Simulation summary

Formula & Symmetry & Theory & C 2p PDOS per atom integrated over occupied states & Occupied C 2p band centre relative to E_F [eV] \\
\hline
zirconium gold zinc carbide (Zr4AuZnC2) & P-6m2 & DFT-r2SCAN & 3.3 & -3.11 \\